DFT results

Within HSE06, an N atom (bonded to 1 F at 1.43 Å and 2 Si at 1.75 to 1.76 Å; bonded to the added F; 3.7 Å into the amorphous Si4O5N2 from the interface) at an N dangling bond (backed by two Si) with added F (charge 0; 3.7 Å into the amorphous Si4O5N2 from the interface) in a stack of Si₄O₅N₂/Si(001) stack (remark: one small model of the interface) is found to have an intrinsic-atomic-orbital (IAO) charge of N (ground state) of -0.58 e.